Computed values

Ge2SSe (Pmc21), sheet, 2 layers by HSE06@PBE (remark: doubtful) → electron affinity (EA) 3.21 eV
rocksalt SrS (Fm$\bar{3}$m), $\mathrm{Sc_{Sr}}$, 1-in-16 replacement by DFT (PBE) (remark: doubtful: the moment doesn't fit the electron count, so bands are partly filled on this k-mesh) → net spin magnetisation per cell 0.778 μ_B, largest single-site spin moment (m$_{max}$) 0.246 μ_B
Al$_{4}$Sb$_{3}$P (P$\bar{4}$2m), -1% biaxial strain in the (001) plane by DFT (PBEsol) → cell parameter a 5.929 Å, unit-cell edge length c 6.048 Å
thallium sodium fluoride (TlNaF$_{2}$) (R$\bar{3}$m), (11$\bar{2}$0) face, 3.5 Å thick layer by DFT (PBEsol) → calculated band-gap energy 4.16 eV